| Crystal | Case | Theory | Remark | W 4f7/2 BE (vs. E_F, one-point calibration to experiment) [eV] | XPS chemical shift of W 4f7/2 from the substrate component [eV] | W 4f7/2 core-level shift excluding final-state screening, relative to the same line of the substrate [eV] | W 4f7/2 core-level shift from the substrate line (final-state part only) [eV] |
|---|---|---|---|---|---|---|---|
| bare (110)-oriented tungsten surface | surface W atom (bonded to H and 10 W, and to C and Al of the adsorbate; 0.1 Å above the adsorbate-free surface's top heavy atom) beside reacted AlEt3 (split into C2H5Al (on W) and 2 × C2H5 (on W)), coverage 0.88 × 10¹⁴ cm⁻² | r2SCAN ΔSCF on r2SCAN+rVV10 geometries | its lab check passed, but had no case like this; other products may be lower | 31.34 | -0.05 | 0.08 | -0.13 |